Simulation summary

Q: What does DFT-PBE give for LaCrIr (P2₁, #4)?
A: The cell parameter a is 6.502 Å, the lattice parameter b is 6.492 Å, the unit cell dimension c is 6.527 Å and the β (conventional cell) is 90.20 deg.

As measured, Dy2Co7B3 (P6/mmm) has a = 5.046 Å (298 K).
Q: What does DFT-PBE give for Dy₂Co₇B₃ (P6/mmm, #191)?
A: The cell parameter a is 5.018 Å and the unit cell dimension c is 12.74 Å.

Q: What does DFT-r2SCAN give for ordered CoGe₀.₂₅Si₀.₇₅ (R3, #146) (+1% biaxial strain parallel to (0001))?
A: The cell parameter a is 6.317 Å, the unit cell dimension c is 7.658 Å, the ρ_calc is 7.392 g/cm³, the avg. NN distance r_NN is 2.310 Å, the d_min(Co–first shell) is 2.303 Å and the d_max from Co to its first coordination shell is 2.770 Å.

When SnZrS3 (orthorhombic, Pnma) is measured, the density is 4.302 g/cm³ (calculated from X-ray cell).
Task: estimate the DFT-PBEsol result for SnZrS₃ (R3m, #160).
Answer: cell parameter a 7.016 Å, unit cell dimension c 8.975 Å, ρ_calc 3.985 g/cm³ and avg. NN distance r_NN 2.503 Å